Simulation summary

| compound | symmetry | theory | remark | mixing enthalpy with respect to C2/m BaZrAs₂O₈ and C2/m SrZrAs₂O₈ [meV per atom] |
|---|---|---|---|---|
| monoclinic BaSrZr₂As₄O₁₆ | C2/m | r²SCAN | doubtful: the cell and its end members may not have kept one structure | 3.519 |